First-principles data

- RuIr3S8 (R-3): revTPSS (remark: doubtful: it includes the strain energy of another functional's geometry) E_mix (ref. IrS2 and RuS2, both Pa-3) 9.370 meV per atom